First-principles data

Formula & Symmetry & System & Method & Remark & Result \\
\hline
AsH$_3$/NiAl(110), clean surface & - & molecularly adsorbed at 1.08 per nm² & rev-vdW-DF2 & the same calculation in r2SCAN+rVV10 missed its lab check; at best metastable, as a reacted form is lower in r2SCAN+rVV10 & adsorption energy, negative when adsorption is favourable -0.59 eV \\
gas-phase reaction BH2(vinyl) → BH2 + vinyl & - & - & CCSD(T)//PBE0-D3(BJ) & not checked against measurements & BDE at 298 K 485.5 kJ/mol \\
ZnO bulk phase & P63mc & etch reaction ZnO(s) + 2 CH3COOH(g) → Zn(CH3COO)2(g) + H2O(g) & HSE06-D3(BJ)//r2SCAN+rVV10 & only r2SCAN+rVV10 has a lab check's verdict & overall ΔE per removed atom 0.89 eV \\
wurtzite AlN with 33.3% Er on the cation sublattice & - & zero external stress, single Al$_{32}$Er$_{16}$N$_{48}$ SQS cell, concerted ferroelectric switching via layered hexagonal geometry & r2SCAN+rVV10 & - & average anion displacement during polarization switching, measured against the cations 1.109 Å; Z* of an anion averaged over its travel -3.00 e \\